Simulation summary

Zr3Pd4Bi2Sb2 in I-42m, 121Sb Mössbauer spectrum; r2SCAN; isomer shift (IS) at the Sb site relative to InSb 1.64 mm/s; Sb quadrupole coupling constant -2.03 mm/s; EFG tensor eigenvalue V_zz for Sb 4.63 ×10²¹ V/m²; asymmetry parameter of the electric field gradient at Sb 0.83